DFT results

tetragonal AlNi7 (space group I4/mmm, #139)
functional: DFT-r2SCAN
crystal density: 8.46 g/cc
ΔE vs. competing phases: 16 meV per atom
energy of cohesion: 4.72 eV per atom
density of states at the Fermi level: 0.97 per eV per atom

tetragonal Cu8Mn (space group I4/mmm, #139)
functional: DFT-r2SCAN
crystal density: 8.80 g/cc
ΔE vs. competing phases: 20 meV per atom
energy of cohesion: 3.82 eV per atom
density of states at the Fermi level: 0.37 per eV per atom

Ca3IrSi3 (space group Cmcm)
functional: DFT-r2SCAN
crystal density: 4.52 g/cc
ΔE vs. competing phases: 50 meV per atom
energy of cohesion: 4.61 eV per atom
density of states at the Fermi level: 0.43 per eV per atom

tetragonal GaMg2CuS4 (space group I-42m, #121)
functional: DFT-r2SCAN
crystal density: 3.13 g/cc
ΔE vs. competing phases: 38 meV per atom
energy of cohesion: 3.90 eV per atom

trigonal GaInTe (space group P3m1, #156)
functional: r2SCAN+rVV10
crystal density: 6.45 g/cc
ΔE vs. competing phases: 109 meV per atom
energy of cohesion: 2.91 eV per atom
density of states at the Fermi level: 0.29 per eV per atom

orthorhombic SnMnSb (space group Fmmm, #69)
functional: DFT-r2SCAN
crystal density: 7.52 g/cc
ΔE vs. competing phases: 174 meV per atom
energy of cohesion: 2.97 eV per atom
density of states at the Fermi level: 0.49 per eV per atom

trigonal Be2MgAs2 (space group P-3m1, #164)
functional: DFT-r2SCAN
crystal density: 4.02 g/cc
ΔE vs. competing phases: -55 meV per atom
energy of cohesion: 3.45 eV per atom

Pr2MgGeO6 (space group P21/c)
functional: DFT-HSE06
crystal density: 6.79 g/cc
ΔE vs. competing phases: -3 meV per atom

orthorhombic Au2Pt2Ba5 (space group Cmce, #64)
functional: DFT-r2SCAN
crystal density: 8.04 g/cc
ΔE vs. competing phases: 13 meV per atom
energy of cohesion: 3.92 eV per atom
density of states at the Fermi level: 0.46 per eV per atom

tetragonal Sr2As (space group I4/mmm, #139)
functional: r2SCAN+rVV10
crystal density: 4.29 g/cc
ΔE vs. competing phases: 87 meV per atom
energy of cohesion: 3.38 eV per atom
density of states at the Fermi level: 0.25 per eV per atom

LiScGeO4 (space group Pnma)
functional: DFT-r2SCAN
crystal density: 3.95 g/cc
ΔE vs. competing phases: 5 meV per atom
energy of cohesion: 5.67 eV per atom

orthorhombic Pd4Hf3Si4 (space group Immm, #71)
functional: DFT-r2SCAN
crystal density: 10.22 g/cc
ΔE vs. competing phases: 41 meV per atom
energy of cohesion: 5.78 eV per atom
density of states at the Fermi level: 0.18 per eV per atom